Compound & Symmetry & Theory & Calculated band-gap energy [eV] \\
\hline
ZrPt2Au & I-4m2 & r²SCAN & 0.00 \\